Calculated properties

Rb₂AgAuH₆ in No. 139 by TASK -> electron effective mass m* 0.69 m_e
Sb2Te3 in Fmm2 by TASK (remark: doubtful) -> electron effective mass m* 0.14 m_e
KCdCO₃F in No. 187 by PBEsol -> electron effective mass m* 0.41 m_e
Pb₂STe in No. 160, -0.5% biaxial strain in the (0001) plane by r2SCAN -> electron effective mass m* 0.16 m_e
Sc₂SnTe in No. 122 by PBEsol (remark: doubtful: the gap is so narrow that the bands may be inverted) -> electron effective mass m* 1.15 m_e
SiO2 in P6222, -0.8% uniaxial strain along [0001] by LDA -> electron effective mass m* 0.53 m_e; vs measured: SiO2 (amorphous): electron mass = 0.5 m_e (film, tunnelling effective mass, thermally grown thin oxide, Fowler-Nordheim tunnelling)
Ca4MgTe5 in R-3m by SOGGA -> electron effective mass m* 0.37 m_e
Sr3CaO12 in C2 by PBEsol -> electron effective mass m* 1.39 m_e
Na₂FeC₅N₆H₄O₃ in No. 58, -3% biaxial strain in the (001) plane by PBEsol -> electron effective mass m* 8.86 m_e
CdSbO₂Cl in No. 12 by SOGGA -> electron effective mass m* 0.59 m_e
Ag₇Zr₆F₃₁ in No. 148 by HSE06 -> electron effective mass m* 0.72 m_e
Ga₂F₃ in No. 12, at 8 GPa by LDA -> electron effective mass m* 0.56 m_e
C₂H₇N₃S₂ in No. 2, at 1 GPa by SOGGA -> electron effective mass m* 1.48 m_e
SnGa₄S₇ in No. 7, +2% biaxial strain in the (001) plane by PBEsol -> electron effective mass m* 0.34 m_e
Pb2SnZnSe4 in Pm by r2SCAN (remark: doubtful) -> electron effective mass m* 0.52 m_e
C₈H₁₈N₄O₆ in No. 14, at 1 GPa by rVV10 (remark: doubtful) -> electron effective mass m* 4.09 m_e